Compound & Symmetry & Method & Calculated least direct gap [eV] \\
\hline
C2H3MnN9O & P21/c & r²SCAN+rVV10 & 2.87 \\